In2GaPSb2 in P3m1, (11-20) surface, 8.7 Å film | r²SCAN | E<sub>surf</sub>: 0.48 J m⁻²
(10-10)-oriented Ag<sub>5</sub>Cu<sub>4</sub> surface in P31m, 8.3 Å thick | MEAM (force field) | E<sub>surf</sub>: 0.92 J m⁻²
kotulskite (PdTe) in P63/mmc, (10-10) surface, 7.2 Å film | r2SCAN+rVV10 (remark: doubtful: it includes the strain energy of another functional's geometry) | E<sub>surf</sub>: 0.61 J m⁻²
(10-10)-oriented CoPd surface in P-3m1, 4.6 Å thick | HSE06 (remark: doubtful: it includes the strain energy of another functional's geometry) | E<sub>surf</sub>: 1.64 J m⁻²
(010)-oriented Ca<sub>2</sub>RuSi<sub>2</sub> surface in C2/m, 8.5 Å thick | r²SCAN | E<sub>surf</sub>: 1.29 J m⁻²
(100)-oriented CdSn<sub>4</sub>Te<sub>5</sub> surface in I4/m, 19.7 Å thick | GGA-PBEsol | E<sub>surf</sub>: 0.30 J m⁻²
YNiAu in P21/c, (001) surface, 10.3 Å film | GGA-PBEsol | E<sub>surf</sub>: 1.59 J m⁻²
(100)-oriented Cu<sub>2</sub>SiSSe<sub>2</sub> surface in Cmc2<sub>1</sub>, 11.4 Å thick | r²SCAN | E<sub>surf</sub>: 0.17 J m⁻²
(010)-oriented CsRbPdSe<sub>2</sub> surface in Imm2, 11.4 Å thick | GGA-PBEsol | E<sub>surf</sub>: 0.41 J m⁻²
Zr3MoC2N2 in Cm, (010) surface, 8.0 Å film | TM (remark: doubtful: it includes the strain energy of another functional's geometry) | E<sub>surf</sub>: 2.93 J m⁻²
Pd5Sn2 in Ibam, (110) surface, 11.5 Å film | HISS (remark: doubtful: it includes the strain energy of another functional's geometry) | E<sub>surf</sub>: 1.17 J m⁻²
(010)-oriented YNbN<sub>2</sub>O surface in Pmc2<sub>1</sub>, 18.5 Å thick | GGA-PBEsol | E<sub>surf</sub>: 0.90 J m⁻²